Computed values

According to HISS, an O vacancy with added NH near the interface of SiO2 on the polar faces of 4H-SiC (model 3) (0.8 Å into a-SiO2 from interface 1, SiO2/4H-SiC(0001) (Si face)) (remark: one site in one model; the passivant doesn't stay bonded at the defect; includes a wider rearrangement of the stack; its rebonding leaves an atom further out short of a bond; not checked against measurements) has a dissociation energy into the defect plus a free NH radical (positive if bound), charge +2 conserved of 5.23 eV.

According to HSE06+D3(BJ), an O vacancy with added NH near the interface of amorphous Al2O3 on single-layer MoS2 (at a depth of 1.5 Å in amorphous Al2O3 from interface 1) (remark: one site in one model; not checked against measurements) has a dissociation energy into the defect plus a free NH radical (positive if bound), charge +1 conserved of 5.13 eV and a dissociation energy into the defect plus a free NH radical (positive if bound), charge 0 conserved of 7.21 eV.

At the HISS level, V_O with NH added near the Al2O3/Si(001) interface (depth 0.2 Å into a-Al2O3 above interface 1, the upper Si(001) face) (remark: one site in one model; not checked against measurements) shows a dissociation energy into the defect plus a free NH radical (positive if bound), charge 0 conserved of 5.46 eV, an E_bind (> 0 for bound) with respect to free NH•, EF at VBM(Si) of 5.46 eV, an energy released on binding a free NH radical, Fermi level at the middle of the Si band gap of 5.46 eV and a NH-radical binding energy, positive if bound, Fermi level at the conduction-band bottom of Si of 5.46 eV.

According to r2SCAN, V_O+NH near the interface of amorphous HfO2 on amorphous In2O3 (at a depth of 1.3 Å in amorphous In2O3 from interface 1) (remark: one site in one model; a nearby site is lower; a lower state of another sort isn't counted; a lower structure may be missing; the passivant doesn't stay bonded at the defect; the defect moves or rebonds away from this site; includes a wider rearrangement of the stack; an unsure charge correction; its depth differs with its charge; not checked against measurements) has an energy gain upon attaching a gas-phase NH radical (EF − E_VBM = 0 in amorphous In2O3) of 6.58 eV and an energy required to remove the bound NH as a free radical with the electron chemical potential at mid-gap of amorphous In2O3 of 4.33 eV.

According to HISS, an O vacancy with added NH near the interface of SiO2 on Si(001) (model 2) (at a depth of 1.4 Å in amorphous SiO2 from interface 1) (remark: one site in one model; not checked against measurements) has a dissociation energy into the defect plus a free NH radical (positive if bound), charge 0 conserved of 5.78 eV, an E_bind (> 0 for bound) with respect to free NH•, EF at VBM(Si) of 5.78 eV, an energy released on binding a free NH radical, Fermi level at the middle of the Si band gap of 5.78 eV and a NH-radical binding energy, positive if bound, Fermi level at the conduction-band bottom of Si of 5.78 eV.